First-principles data

Crystal	Symmetry	System	Method	Remark	Surface energy γ [J m⁻²]
NbW2AlN4(11-20) slab	P3m1	7.5 Å film	r2SCAN+SOC	doubtful: it includes the strain energy of another functional's geometry	1.41
Co5NiAl6(100) slab	P2/m	18.0 Å film	optB88-vdW	doubtful: it includes the strain energy of another functional's geometry	2.08
In2Ge(110) slab	Fm-3m	9.5 Å film	PBEsol	-	0.49
Li4CuNCl2(100) slab	Immm	5.4 Å film	r2SCAN	-	0.98
NiAgCu2(11-20) slab	R3m	5.3 Å film	PBEsol	-	1.68
Sc2Co2Si(100) slab	C2/c	12.7 Å film	HSE06	doubtful: it includes the strain energy of another functional's geometry	1.88
SrPd4Si2(001) slab	P42/mnm	3.8 Å film	LDA	doubtful: it includes the strain energy of another functional's geometry	1.67
VWSi4(101) slab	P4/mmm	8.8 Å film	r2SCAN	-	2.36
Cs2AgBiCl6	I4/m	(100) surface, 7.5 Å film	PBEsol	-	0.22
monoclinic FeAsO4(010) slab	-	12.2 Å film	r2SCAN	not the ground state	0.75
Zr8N2O	C2/m	(010) surface, 3.8 Å film	PBEsol	-	2.20
CaYCu2Ga4	Amm2	(110) surface, 8.9 Å film	HSE06	doubtful: it includes the strain energy of another functional's geometry	1.26